DFT results

* Hf₃Ti₃Ru₄Ir₂ [P4/mmm]: SevenNet-l3i5 (machine-learned potential) C44 53.78 GPa, Hill-averaged Poisson ratio 0.420, speed of sound (longitudinal, polycrystalline) 4.644 km/s, polycrystalline transverse sound velocity 1.723 km/s, elastic-constant Debye temperature TD 230.0 K
* Cu₂ZnTiS₂Se₂ [Fmm2]: CAM-B3LYP theoretical E_gap 4.08 eV
* ScKS2O8 [C2/m]: DFT-PBEsol E_f -2.17 eV/atom
* InGaAl₃Sb₅ [Cm], +0.8% (001) biaxial strain: hybrid DFT (HSE06) theoretical direct band gap 1.294 eV
* Co₅Al₄Sn [P4/mmm]: DFT-PBEsol electronic DOS in a window of about ±0.2 eV centered on the Fermi energy 0.500 states/eV per atom
* Fe₄IrCd₅ [P4/mmm]: MS-B86bl net magnetization 1.09 μB per atom
* TiWS₂Se₂ [P3̄m1], +0.5% (0001) biaxial strain: r²SCAN+D3(BJ) atomic volume 20.0 Å³ per atom
* MnCu₂Sb [Fm3̄m]: DFT-PBEsol crystal density 8.497 g cm⁻³, mean nearest-neighbour distance 2.682 Å, cell length a 6.193 Å, mean Cu-site bond distance (CN = 8) 2.682 Å; vs experimental value: a = 6.096 Å (Cu2MnAl type)